DFT results

When Ba₂MoO₃F₄ [Cc, no. 9] is calculated with DFT-r2SCAN (remark: signs depend on the cell's orientation), the electronic term of the EO tensor element r33 is 1.69 pm/V, the electronic term of the EO tensor element r31 is -0.95 pm/V, the electronic term of the EO tensor element r51 is 0.38 pm/V, the electronic term of the EO tensor element r53 is -0.87 pm/V, the electronic term of the EO tensor element r23 is 0.61 pm/V and the electronic term of the EO tensor element r21 is -0.31 pm/V. We ran DFT-r2SCAN on Ca₄As₂S [I-42d, no. 122] (remark: signs depend on the cell's orientation) and found that its electronic term of the EO tensor element r63 is -0.31 pm/V and its electronic term of the EO tensor element r41 is -0.30 pm/V. We ran r²SCAN and r²SCAN+rVV10 on MoO₂Br₂ [Cc, no. 9] (remark: signs depend on the cell's orientation) and found that its electronic term of the EO tensor element r33 is 0.76 pm/V, its electronic term of the EO tensor element r31 is 0.55 pm/V, its electronic term of the EO tensor element r53 is 0.51 pm/V, its electronic term of the EO tensor element r13 is 0.98 pm/V, its electronic term of the EO tensor element r42 is -0.39 pm/V and its electronic term of the EO tensor element r23 is -0.44 pm/V. When wurtzite BeO [P6₃mc, no. 186] is calculated with DFT-r2SCAN (remark: signs depend on the cell's orientation), the electronic term of the EO tensor element r33 is 0.11 pm/V, the electronic term of the EO tensor element r13 is 0.06 pm/V and the electronic term of the EO tensor element r51 is 0.06 pm/V. We ran r²SCAN and r²SCAN+rVV10 on Y₂AgAuS₄ [P-6m2, no. 187] (remark: signs depend on the cell's orientation) and found that its electronic term of the EO tensor element r22 is -0.07 pm/V. When In₂AlAs₃ [I-4m2, no. 119] is calculated with r²SCAN and r²SCAN+rVV10 (remark: signs depend on the cell's orientation), the electronic term of the EO tensor element r51 is -2.98 pm/V and the electronic term of the EO tensor element r13 is -2.95 pm/V. We ran DFT-r2SCAN on WN2 [P6422] (remark: signs depend on the cell's orientation) and found that its electronic term of the EO tensor element r41 is 0.00 pm/V. We ran DFT-r2SCAN on KLiSO₄ [P31c, no. 159] (remark: signs depend on the cell's orientation) and found that its electronic term of the EO tensor element r33 is -0.61 pm/V, its electronic term of the EO tensor element r51 is 0.39 pm/V, its electronic term of the EO tensor element r13 is 0.39 pm/V and its electronic term of the EO tensor element r11 is -0.35 pm/V. When Zn₂NF [Pna2₁, no. 33] is calculated with DFT-r2SCAN (remark: signs depend on the cell's orientation), the electronic term of the EO tensor element r51 is -0.44 pm/V, the electronic term of the EO tensor element r13 is -0.45 pm/V, the electronic term of the EO tensor element r23 is -0.03 pm/V, the electronic term of the EO tensor element r42 is -0.02 pm/V and the electronic term of the EO tensor element r33 is 0.52 pm/V. When CuCdAlTe₃ [Cm, no. 8] is calculated with r²SCAN and r²SCAN+rVV10 (remark: signs depend on the cell's orientation), the electronic term of the EO tensor element r11 is -4.19 pm/V, the electronic term of the EO tensor element r33 is 2.91 pm/V, the electronic term of the EO tensor element r31 is 2.22 pm/V, the electronic term of the EO tensor element r53 is 2.24 pm/V, the electronic term of the EO tensor element r21 is 2.19 pm/V and the electronic term of the EO tensor element r42 is -1.59 pm/V. When RbAu(IO₃)₄ [C2, no. 5] is calculated with DFT-r2SCAN (remark: signs depend on the cell's orientation), the electronic term of the EO tensor element r43 is -2.14 pm/V, the electronic term of the EO tensor element r61 is -2.02 pm/V, the electronic term of the EO tensor element r22 is -1.73 pm/V, the electronic term of the EO tensor element r32 is -1.58 pm/V, the electronic term of the EO tensor element r12 is -1.60 pm/V and the electronic term of the EO tensor element r41 is 0.64 pm/V. When Sb₂O₂(SO₄) [P2₁2₁2, no. 18] is calculated with r²SCAN and r²SCAN+rVV10 (remark: signs depend on the cell's orientation), the electronic term of the EO tensor element r41 is -0.31 pm/V, the electronic term of the EO tensor element r52 is -0.32 pm/V and the electronic term of the EO tensor element r63 is -0.27 pm/V. We ran DFT-r2SCAN on LaY₃O₆ [C2, no. 5] (remark: signs depend on the cell's orientation) and found that its electronic term of the EO tensor element r22 is -0.04 pm/V, its electronic term of the EO tensor element r61 is 0.15 pm/V, its electronic term of the EO tensor element r32 is -0.04 pm/V, its electronic term of the EO tensor element r43 is -0.04 pm/V, its electronic term of the EO tensor element r41 is 0.00 pm/V and its electronic term of the EO tensor element r52 is 0.00 pm/V. We ran r²SCAN and r²SCAN+rVV10 on GeS [Imm2, no. 44] (remark: signs depend on the cell's orientation) and found that its electronic term of the EO tensor element r23 is 0.88 pm/V, its electronic term of the EO tensor element r33 is -2.62 pm/V, its electronic term of the EO tensor element r51 is -0.30 pm/V, its electronic term of the EO tensor element r13 is -0.30 pm/V and its electronic term of the EO tensor element r42 is 0.67 pm/V. When SrAg₂SnSeS₃ [P1, no. 1] is calculated with r²SCAN and r²SCAN+rVV10 (remark: signs depend on the cell's orientation), the electronic term of the EO tensor element r43 is -0.78 pm/V, the electronic term of the EO tensor element r32 is -0.67 pm/V, the electronic term of the EO tensor element r53 is -0.20 pm/V, the electronic term of the EO tensor element r11 is 0.27 pm/V, the electronic term of the EO tensor element r62 is -0.31 pm/V and the electronic term of the EO tensor element r22 is 0.19 pm/V. When wurtzite CdSe [P63mc] is calculated with r²SCAN and r²SCAN+rVV10 (remark: signs depend on the cell's orientation), the electronic term of the EO tensor element r33 is -3.05 pm/V, the electronic term of the EO tensor element r13 is 1.43 pm/V and the electronic term of the EO tensor element r51 is 1.41 pm/V. We ran DFT-r2SCAN on TaNbO₅ [Cc, no. 9] (remark: signs depend on the cell's orientation) and found that its electronic term of the EO tensor element r11 is -2.29 pm/V, its electronic term of the EO tensor element r33 is 0.90 pm/V, its electronic term of the EO tensor element r42 is 0.38 pm/V, its electronic term of the EO tensor element r62 is -0.41 pm/V, its electronic term of the EO tensor element r23 is 0.31 pm/V and its electronic term of the EO tensor element r51 is 0.45 pm/V. When K₂Be₂Si₆O₁₅ [Cmc2₁, no. 36] is calculated with DFT-r2SCAN (remark: signs depend on the cell's orientation), the electronic term of the EO tensor element r23 is -0.09 pm/V, the electronic term of the EO tensor element r51 is 0.01 pm/V, the electronic term of the EO tensor element r13 is 0.01 pm/V, the electronic term of the EO tensor element r42 is -0.09 pm/V and the electronic term of the EO tensor element r33 is -0.01 pm/V. We ran r²SCAN and r²SCAN+rVV10 on Ba₂SrBi₂ [Cmc2₁, no. 36] (remark: signs depend on the cell's orientation) and found that its electronic term of the EO tensor element r23 is 2.26 pm/V, its electronic term of the EO tensor element r42 is 2.23 pm/V, its electronic term of the EO tensor element r13 is -0.50 pm/V, its electronic term of the EO tensor element r51 is -0.50 pm/V and its electronic term of the EO tensor element r33 is -0.98 pm/V. We ran DFT-r2SCAN on alpha-Na₂S₂ (remark: signs depend on the cell's orientation) and found that its electronic term of the EO tensor element r11 is 0.14 pm/V. We ran r²SCAN and r²SCAN+rVV10 on BaSrMgSb₂ [Cmc2₁, no. 36] (remark: signs depend on the cell's orientation) and found that its electronic term of the EO tensor element r33 is 0.64 pm/V, its electronic term of the EO tensor element r23 is -0.38 pm/V, its electronic term of the EO tensor element r42 is -0.38 pm/V, its electronic term of the EO tensor element r13 is 0.38 pm/V and its electronic term of the EO tensor element r51 is 0.40 pm/V. We ran DFT-r2SCAN on RhPS [P2₁3, no. 198] (remark: signs depend on the cell's orientation) and found that its electronic term of the EO tensor element r41 is 0.08 pm/V. We ran DFT-r2SCAN on CsAsF4 [P21] (remark: signs depend on the cell's orientation) and found that its electronic term of the EO tensor element r22 is 0.30 pm/V, its electronic term of the EO tensor element r43 is 0.31 pm/V, its electronic term of the EO tensor element r12 is -0.04 pm/V, its electronic term of the EO tensor element r32 is 0.31 pm/V, its electronic term of the EO tensor element r41 is 0.00 pm/V and its electronic term of the EO tensor element r63 is -0.02 pm/V. We ran DFT-r2SCAN on YSc(AsO4)2 [I-4m2] (remark: signs depend on the cell's orientation) and found that its electronic term of the EO tensor element r13 is 0.42 pm/V and its electronic term of the EO tensor element r51 is 0.36 pm/V. We ran DFT-r2SCAN on Ag₂BeSiSe₄ [I-4, no. 82] (remark: signs depend on the cell's orientation) and found that its electronic term of the EO tensor element r41 is -1.93 pm/V, its electronic term of the EO tensor element r63 is -1.80 pm/V, its electronic term of the EO tensor element r13 is -0.83 pm/V and its electronic term of the EO tensor element r51 is -0.89 pm/V. We ran DFT-r2SCAN on sodalite-type Ca₄Al₆O₁₂Te (remark: signs depend on the cell's orientation) and found that its electronic term of the EO tensor element r41 is 0.38 pm/V. When 3R-WSe₂ is calculated with r²SCAN and r²SCAN+rVV10 (remark: signs depend on the cell's orientation), the electronic term of the EO tensor element r33 is 1.17 pm/V, the electronic term of the EO tensor element r22 is 0.38 pm/V, the electronic term of the EO tensor element r51 is 0.13 pm/V and the electronic term of the EO tensor element r13 is 0.06 pm/V. When 1T-SnSeS is calculated with r²SCAN and r²SCAN+rVV10 (remark: signs depend on the cell's orientation), the electronic term of the EO tensor element r22 is 0.71 pm/V, the electronic term of the EO tensor element r33 is 1.33 pm/V, the electronic term of the EO tensor element r51 is 0.47 pm/V and the electronic term of the EO tensor element r13 is 0.33 pm/V. When WMo2Se4S2 [P3m1] is calculated with r²SCAN and r²SCAN+rVV10 (remark: signs depend on the cell's orientation), the electronic term of the EO tensor element r33 is -0.77 pm/V, the electronic term of the EO tensor element r22 is 0.24 pm/V, the electronic term of the EO tensor element r51 is 0.12 pm/V and the electronic term of the EO tensor element r13 is 0.04 pm/V. We ran DFT-r2SCAN on MgAgAs-type TiPtGe (remark: signs depend on the cell's orientation) and found that its electronic term of the EO tensor element r41 is 0.17 pm/V. We ran DFT-r2SCAN on Ga₅O₇(OH) [P6₃mc, no. 186] (remark: signs depend on the cell's orientation) and found that its electronic term of the EO tensor element r33 is 0.18 pm/V, its electronic term of the EO tensor element r13 is -0.04 pm/V and its electronic term of the EO tensor element r51 is -0.05 pm/V. When Sn₃W(PO₄)₆ [R3, no. 146] is calculated with DFT-r2SCAN (remark: signs depend on the cell's orientation), the electronic term of the EO tensor element r33 is 0.95 pm/V, the electronic term of the EO tensor element r13 is -0.47 pm/V, the electronic term of the EO tensor element r22 is -0.81 pm/V, the electronic term of the EO tensor element r11 is 0.65 pm/V, the electronic term of the EO tensor element r51 is -0.48 pm/V and the electronic term of the EO tensor element r41 is 0.00 pm/V.